Calculations on the (111) surface of Y6In2N in Fm-3m (5.5 Å film) with DFT (r2SCAN) yield a work function of 3.72 eV.

With PBEsol+DMFT, we obtain for the (100) surface of CoPt2Ni in I4/mmm (3.8 Å film) a largest local d moment surviving at long times in the paramagnet of 1.909 μ_B and a largest instantaneous d-shell magnetic moment of 2.037 μ_B.